With r²SCAN+rVV10, we obtain for a short-circuited Pt(001)/BaTiO3(001)/Pt(001) capacitor with a tetragonal P4mm film (21 cation planes thick, ending in BaO, fcc Pt strained to fit the film, abrupt single-domain model, planes counted from the interface that the polarization points away from) (remark: not checked against measurements) an out-of-plane component of the cation–anion relative polar displacement for cation layer 13 of 0.15 Å, an out-of-plane component of the cation–anion relative polar displacement for cation layer 14 of 0.16 Å, an out-of-plane component of the cation–anion relative polar displacement for cation layer 15 of 0.15 Å, an out-of-plane component of the cation–anion relative polar displacement for cation layer 16 of 0.16 Å, an out-of-plane component of the cation–anion relative polar displacement for cation layer 17 of 0.15 Å and an out-of-plane component of the cation–anion relative polar displacement for cation layer 18 of 0.15 Å.

With r²SCAN+rVV10, we obtain for a shorted capacitor of tetragonal (P4mm) PbTiO3 (001) between SrO-ended SrRuO3(001) electrodes (17 cation planes thick, ending in TiO2, cubic perovskite SrRuO3 strained to fit the film, abrupt single-domain model, with Sn in place of all the outermost cations at its top interface, polarized toward the top interface, planes counted from the interface that the polarization points away from) (remark: not checked against measurements) an out-of-plane component of the cation–anion relative polar displacement for cation layer 13 of 0.13 Å, an out-of-plane component of the cation–anion relative polar displacement for cation layer 14 of 0.15 Å, an out-of-plane component of the cation–anion relative polar displacement for cation layer 15 of 0.13 Å, an out-of-plane component of the cation–anion relative polar displacement for cation layer 16 of 0.15 Å and an out-of-plane component of the cation–anion relative polar displacement for cation layer 17 of 0.19 Å.

With r²SCAN+rVV10, we obtain for a short-circuited Pt(001)/PbTiO3(001)/Pt(001) capacitor with a tetragonal P4mm film (25 cation planes thick, ending in TiO2, fcc Pt strained to fit the film, abrupt single-domain model, planes counted from the interface that the polarization points away from) (remark: not checked against measurements) an out-of-plane component of the cation–anion relative polar displacement for cation layer 13 of 0.33 Å, an out-of-plane component of the cation–anion relative polar displacement for cation layer 14 of 0.45 Å, an out-of-plane component of the cation–anion relative polar displacement for cation layer 15 of 0.33 Å, an out-of-plane component of the cation–anion relative polar displacement for cation layer 16 of 0.45 Å, an out-of-plane component of the cation–anion relative polar displacement for cation layer 17 of 0.33 Å and an out-of-plane component of the cation–anion relative polar displacement for cation layer 18 of 0.45 Å.